crystal & case & method & remark & result \\
\hline
amorphous In-Ga-Zn-O (In:Ga:Zn = 5:1:6) & O atom (of those within 4 Å) whose 1s level changes most at an O vacancy (charge +2) & r2SCAN with a full core hole & such values missed their lab check; a learned potential made the glass; some sites aren't minima in HSE06; some sites include a lasting rearrangement of the glass & O K-edge absorption centroid (528–548 eV, 1 eV broadening, calibrated to the measured ZnO peak, maximum over 16 sites) 538.88 eV; site-to-site scatter of the normalized first moment of the O K-edge absorption spectrum (1σ, 16 sites) 0.27 eV; O K-edge XAS onset shift vs. the same atom without the defect (mean of 16 sites) -0.41 eV; minimum signed shift among 16 sites of the O K-edge NEXAFS onset from that of the same atom in the defect-free cell -1.15 eV; highest value over 16 sites of the oxygen K-edge X-ray absorption onset shift, referenced to the same atom without the defect 0.06 eV; 1σ width of the distribution of O K-edge absorption onset shifts over 16 sites 0.34 eV \\
polar orthorhombic (Pca21) ZrO2 with Ta on 6.25% of the cation sites and N on 3.12% of the anion sites & zero pressure, one Zr30Ta2O62N2 SQS & r2SCAN+rVV10 & - & mean Ta charge state from Bader partitioning, positive for electron loss 2.95 e; mean Zr charge state from Bader partitioning, positive for electron loss 2.68 e; mean O charge state from Bader partitioning, positive for electron loss -1.34 e; mean N charge state from Bader partitioning, positive for electron loss -1.63 e \\